{"formula": "bilayer of ZrSSe (S-Zr-Se from the bottom) on ZrSSe (Se-Zr-S from the bottom) in AcB BaC stacking", "case": "sites lettered from the bottom, anions in capitals", "xc": "LDA", "remark": "not checked against measurements", "E_rel (reference: AcB CbA stacking) [meV per unit cell]": 26.96, "vertical distance between the nearest atomic planes of adjacent layers [Å]": 3.299}